Simulation summary

a-SiO2/1L-MoS2 heterostructure, O atom (bonded to 2 Si at 1.61 Å with an angle of 137°; 5.3 Å from the defect's centre; 6.5 Å into the amorphous SiO2 from the interface) at an O vacancy (charge 0; 1.8 Å into the amorphous SiO2 from the interface) in a stack
functional: HSE06 ΔSCF on HSE06+D3(BJ) geometries
remark: atoms' shifts narrowly missed their lab check; one small model of the interface
O 1s BE shift vs. the same atom without the defect: -0.09 eV

bare hexagonal La2O3(0001) surface, O atom (in OH; bonded to H, and to 2 La of the surface; accepting an H bond from O) of reacted H2O2 (split into 2 × OH (on La)), adsorbate coverage of 0.83 per nm²
functional: r²SCAN ΔSCF on r²SCAN+rVV10 geometries
remark: not checked against measurements; other products may be lower; a little less sure, as it converged slowly
O 1s binding energy shift relative to the O atom bonded to H and O in gas-phase H2O2: -5.73 eV
ΔEFS(O 1s) relative to O bonded to H and O in gas-phase H2O2: -2.58 eV